Zr₄BN₃ [No. 221] / PBEsol / lowest optical phonon at the zone centre (negative if imaginary): 204.9 cm⁻¹